Computed values

Rh₄Ru [No. 87] | r²SCAN | absorption of a small sphere in water (400 to 700 nm): 5.9 μm²/μm³ | absorption of a small sphere in water (700 to 1350 nm): 1.4 μm²/μm³